Calculated properties

1. Ba₂CuSn₃ (space group Fmmm, no. 69): DFT (r2SCAN) bulk modulus 42 GPa
2. Ti2NbZn (space group Fm-3m): r2SCAN+rVV10 bulk modulus 118 GPa